Calculations on solid Fe(C8H18N)2 (C8H18N has SMILES CC(C)(C)[N-]C(C)(C)C) (molecular crystal, space group P212121, 4 formula units per primitive cell) with rev-vdW-DF2 (remark: the crystal's structure is less sure, from a coarse mesh) yield a mass per unit volume of 1.140 g cm⁻³, a minimum lattice parameter, min(a, b, c) of 7.565 Å, a median(a, b, c) of 11.038 Å and a length of the longest crystallographic axis of 21.798 Å.

With r²SCAN+rVV10, we obtain for monoclinic (P21/c) Hf0.5Zr0.5O2 with Ca on 3.12% of the cation sites and compensating vacancies on 1.56% of the O sites (clamped to the polar phase's (111) plane at -1% biaxial strain, in its own lowest orientation, one quasi-random Zr16Hf15CaO63 cell) (remark: the monoclinic phase is strongly distorted) a density (ρ) of 7.712 g cm⁻³ and an effective frequency of the polar phonons of 287 cm-1.

Calculations on Pca2₁ HfO2 with 3.12% Be on cation sites, compensated by vacancies on 1.56% of O sites ((001) epitaxial film, +2% biaxial strain, alloy modeled by one Hf31BeO63 SQS) with r²SCAN+rVV10 yield a density (ρ) of 9.974 g cm⁻³ and an effective frequency of the polar phonons of 285 cm-1.

Calculations on polar orthorhombic (Pca21) Hf0.5Zr0.5O2 with Gd on 12.5% of the cation sites and compensating vacancies on 3.12% of the O sites ((111) film at +2% biaxial strain, one quasi-random Hf14Zr14Gd4O62 cell) with r²SCAN+rVV10 (remark: the polar phase is strongly distorted) yield a density (ρ) of 7.999 g cm⁻³ and an effective frequency of the polar phonons of 236 cm-1.

Calculations on monoclinic (P21/c) Hf0.5Zr0.5O2 with Ba on 3.12% of the cation sites and compensating vacancies on 1.56% of the O sites (clamped to the polar phase's (001) plane at +3% biaxial strain, in its own lowest orientation, one quasi-random Zr16Hf15BaO63 cell) with r²SCAN+rVV10 yield a density (ρ) of 7.716 g cm⁻³ and an effective frequency of the polar phonons of 331 cm-1.

Calculations on Mg and Zr co-doped wurtzite AlN (8.33% and 8.33% of cation sites, respectively) ((0001) epitaxial film, +1% biaxial strain, alloy modeled by one Al40Mg4Zr4N48 SQS) with r²SCAN+rVV10 yield a density (ρ) of 3.466 g cm⁻³, an effective polar phonon frequency for E ⊥ c of 623 cm-1 and an effective frequency of polar phonons polarised along c of 529 cm-1.

Calculations on hydrogen atoms randomly occupying nitrogen lattice sites in dimolybdenum nitride (Mo2N) [I41/amd] (3.1 defects per 100 lattice sites, i.e. 9% of the N sublattice) with PBEsol (remark: the perfect host distorts too; even the perfect host changes shape in PBEsol, so it may not keep this structure) yield a D_calc of 9.66 g cm⁻³ and a (V − V_perfect)/V_perfect at equal number of lattice sites (uncertainty ≥ 0.5 pp) of -1.4 %.

Calculations on amorphous Ta4N5 (without spin) with r2SCAN (remark: not checked against measurements; a learned potential made the glass) yield a mass per unit volume of 12.26 g cm⁻³ and a density of states at the Fermi level of 0.22 states/(eV atom).

With PBEsol, we obtain for silicon atoms randomly occupying palladium lattice sites in palladium silicide (Pd2Si) [P-62m] (5.8 defects per 100 lattice sites, i.e. 9% of the Pd sublattice) (remark: many defects may have changed form on relaxing; a cell changed shape, which a film might not allow) a D_calc of 8.99 g cm⁻³ and a (V − V_perfect)/V_perfect at equal number of lattice sites (uncertainty ≥ 0.5 pp) of 0.9 %.

Calculations on a random distribution of interstitial nitrogen in ruthenium metal (Ru) [P63/mmc] (6.2 for every 100 atomic sites of the perfect crystal) with PBEsol yield a D_calc of 12.3 g cm⁻³ and a (V − V_perfect)/V_perfect at equal number of lattice sites (uncertainty ≥ 0.5 pp) of 3.6 %.

With r²SCAN+rVV10, we obtain for Pca2₁ Hf0.75Zr0.25O2 with 12.5% Al on cation sites, compensated by vacancies on 3.12% of O sites (fully relaxed Hf21Zr7Al4O62 supercell, one special quasi-random structure) a density (ρ) of 8.628 g cm⁻³ and an effective frequency of the polar phonons of 283 cm-1.

Calculations on wurtzite-type AlN containing O at 6.25% of anion sites and charge-balancing cation vacancies at 2.08% of cation sites ((0001)-oriented film, -3% biaxial strain, Al47N45O3 supercell) with r²SCAN+rVV10 yield a density (ρ) of 3.403 g cm⁻³, an effective polar phonon frequency for E ⊥ c of 724 cm-1 and an effective frequency of polar phonons polarised along c of 650 cm-1.

With rev-vdW-DF2, we obtain for solid Co(C8H12P)(C8H12) (C8H12P has SMILES Cc1[p-]c(C)c(C)c1C, C8H12 has SMILES CC1=C(C)C(C)=C1C) (molecular crystal, space group P21/c, Z = 4 in the primitive cell) a mass per unit volume of 1.341 g cm⁻³ and a unit cell dimension along the unique axis of 11.153 Å.

With r²SCAN+rVV10, we obtain for monoclinic (P21/c) ZrO2 with Al on 6.25% of the cation sites and compensating vacancies on 1.56% of the O sites (clamped to the polar phase's (001) plane at -2% biaxial strain, in its own lowest orientation, one quasi-random Zr30Al2O63 cell) a density (ρ) of 5.827 g cm⁻³ and an effective frequency of the polar phonons of 355 cm-1.

Calculations on La/Nb co-substituted ZrO2 (monoclinic, P21/c) with cation fractions of 3.12% and 3.12%, respectively (fully relaxed Zr30LaNbO64 supercell, one special quasi-random structure) with r²SCAN+rVV10 yield a density (ρ) of 5.882 g cm⁻³ and an effective frequency of the polar phonons of 340 cm-1.

Calculations on randomly placed Si vacancies in TaSi2 [P6222] (3.2 per 100 lattice sites, or 5% of the Si sites) with PBEsol yield a D_calc of 9.10 g cm⁻³ and a (V − V_perfect)/V_perfect at equal number of lattice sites (uncertainty ≥ 0.5 pp) of -0.5 %.